Compound & Symmetry & Case & measured & Theory & Result \\
\hline
Hf4CN & I-4m2 & - & - & DFT (PBEsol) & elastic modulus C33 284.6 GPa; elastic modulus C44 108.9 GPa; directionally averaged bare plasma frequency 3.871 eV; ab-plane unscreened plasma frequency 3.668 eV; c-axis Drude plasma frequency 4.246 eV; ρ × λ (directional average) 16.55 10⁻¹⁶ Ω m² \\
AgCuSn & I4/mmm & - & - & DFT (LDA) & elastic modulus C33 184.5 GPa; elastic modulus C44 12.50 GPa; Hill-averaged Poisson ratio 0.397; polycrystalline longitudinal sound velocity 3.746 km/s; polycrystalline transverse sound velocity 1.550 km/s; Debye temperature from elastic constants 202.3 K \\
4H-SiC & P6_3mc & pressure: 5 GPa & SiC (4H, P63mc) at ambient pressure: C33 = 553 GPa (300 K), C44 = 163 GPa (300 K), Poisson's ratio = 0.21 (298 K), longitudinal speed of sound = 13.5 km/s, Debye temperature = 1300 K (300 K); SiC (phase not stated) at ambient pressure: transverse speed of sound = 7.8 km/s (ceramic, armour-grade tile, density 3.154 g/cm3, ultrasonic) & DFT (r2SCAN) & elastic modulus C33 608.6 GPa; elastic modulus C44 176.1 GPa; Hill-averaged Poisson ratio 0.171; polycrystalline longitudinal sound velocity 12.62 km/s; polycrystalline transverse sound velocity 7.951 km/s; Debye temperature from elastic constants 1205 K \\
Ta4ON & I-4m2 & - & - & DFT (PBEsol) & elastic modulus C33 432.3 GPa; elastic modulus C44 93.31 GPa; directionally averaged bare plasma frequency 4.875 eV; ab-plane unscreened plasma frequency 5.031 eV; c-axis Drude plasma frequency 4.546 eV; ρ × λ (directional average) 11.72 10⁻¹⁶ Ω m² \\